Computed values

HSE06 on r2SCAN+rVV10 geometries gives HfO₂ (Pca2₁) ((011) film at -1% biaxial strain, uniform polarization reversal with oxygen crossing the cation planes, through Pbcm) a calculated band gap (at the transition state) of 5.95 eV.
a mean-field microkinetic model on rev-vdW-DF2 (worse than guessing on published processes) gives AB-type thermal ALD of Mo on Mo(110) (A = MoHCp(CO)3, B = N₂O) (doses: 10 Pa for 2 s then 100 Pa for 10 s, with 5 s purges) (remark: this model missed its lab check; the model has no sink for the precursor's carbon, so any that stays limits growth; saturation is unsure, as dense layers rebuild the surface; self-limited growth) a net Mo growth per cycle (400 °C) of 3.8 atoms/nm².
RPBE//r2SCAN+rVV10 gives F adsorbed on clean Cu(111), coverage 1.5 nm⁻² (0.66 nm² cell) (remark: r2SCAN+rVV10 missed its lab check on level shifts) a work function of 4.87 eV and a change in work function from the unmodified surface of 0.21 eV.
ωB97M-V//ωB97X-D3(BJ) predicts that the gas-phase dissociation ZrCpMe2 → ZrCpMe + CH3 (remark: not checked against measurements) has a bond dissociation energy at 0 K of 3.06 eV.
collision theory for hard spheres 5 Å across predicts that the gas-phase reaction Al(CH3CH(CH3)O)(CH3)2 + Si(OH)(NH2)3 → Al(OSi(NH2)3)(CH3)2 + CH3CH(CH3)OH (second reactant: a molecular model of a silanol on nitride; surface modeled: silicon nitride) (remark: not checked against measurements; no saddle was found, and the real rate may be far lower) has a log10 of an upper bound on the rate constant in cm³ molecule⁻¹ s⁻¹ (100 °C, high-pressure limit) of -9.5, a log10 of an upper bound on the rate constant in cm³ molecule⁻¹ s⁻¹ (200 °C, high-pressure limit) of -9.5, a log10 of an upper bound on the rate constant in cm³ molecule⁻¹ s⁻¹ (300 °C, high-pressure limit) of -9.4 and a log10 of an upper bound on the rate constant in cm³ molecule⁻¹ s⁻¹ (400 °C, high-pressure limit) of -9.4.
rev-vdW-DF2 predicts that an adlayer of dmbd on Ru/Si-terminated CsCl-type RuSi(110) (1.7 nm² cell, dmbd: 2,3-dimethylbutadiene) (remark: a forced packing, past saturation) has a work function (2.9 per nm²) of 3.71 eV, a mean Bader charge per adsorbate (2.9 per nm²) of -0.53 e, a work function (4.1 per nm²) of 3.93 eV and a mean Bader charge per adsorbate (4.1 per nm²) of -0.37 e.
ωB97M-V//ωB97X-D3(BJ) gives the gas-phase dissociative ionization e⁻ + SiMe2Cl2 → SiMeCl2 + CH3⁺ + 2 e⁻ (remark: not checked against measurements) a thermochemical threshold energy at 0 K of 13.79 eV.
LAK ΔSCF on r2SCAN geometries gives an In atom (with a share of the trapped electrons; neighbours O at 2.08, 2.10 and 2.10 Å; nearest metal In at 2.83 Å; 3.16 Å from the defect) at an O vacancy holding one H (charge -1; as H on metal; the missing O was bonded to 2 In and 1 Ga; nearest metals Ga at 1.7 Å, In at 2.3 Å, In at 2.4 Å, Ga at 3.1 Å and In at 3.2 Å) in amorphous In-Ga oxide (In:Ga = 1:1) (remark: not checked against measurements; a learned potential made the glass; metals trap two of the electrons, and in HSE06 such forms are almost never as stable as charge +1; without the cell's charged background, about 0.2 eV higher per unit of positive charge) a core-level In 3d binding-energy shift (relative to its element's mean in the defect-free film) of -0.35 eV.
ωB97X-D3(BJ) predicts that gaseous Te(iPr)Cl⁺ (doublet, cation of: chloro(isopropyl)tellurium) has a zero-point energy of 2.599 eV.
ωB97M-V//ωB97X-D3(BJ) gives the gas-phase ion-pair formation e⁻ + RhCp(CO)(NMe3) → RhCp(CO)⁻ + NMe3⁺ + e⁻ (remark: not checked against measurements) a thermochemical threshold energy at 0 K of 7.70 eV.
scalar-relativistic MP2 predicts that the N–Sr pair (neutral atoms, isolated) (lowest electronic state found, relative to the separate atoms) (remark: not checked against measurements) has an interaction energy (0.15 Å apart) of 8887.8 eV, an interaction energy (0.2 Å apart) of 5170.7 eV, an interaction energy (0.25 Å apart) of 3352.4 eV, an interaction energy (0.3 Å apart) of 2234.8 eV, an interaction energy (0.35 Å apart) of 1528.8 eV and an interaction energy (0.4 Å apart) of 1077.2 eV.
DD-r2SCAN predicts that Rh on Ga's site in InGaZnO4 (P2/m) (with its cations ordered, net spin 0 μB at charge +2 and 1 μB at charge +1) has a mass-weighted displacement ΔQ between the charge states (+2/+1) of 2.60 amu^½ Å and a largest displacement of an atom between the charge states (+2/+1) of 0.17 Å.